The reaction SiMe3* → SiMe2* + Me* (further dissociation; following SiMe3(NMe2) → SiMe3* + NMe2*; the grafted Si is bonded to three W of the surface) on W(110) clean surface (1.13 nm² surface cell) was studied in r²SCAN+rVV10, where its Bader charge of the reacting W atom at the transition state equals 0.29 e, its Bader charge of the reacting Si atom at the transition state equals 1.41 e and its Bader charge of the reacting C atom at the transition state equals -0.47 e.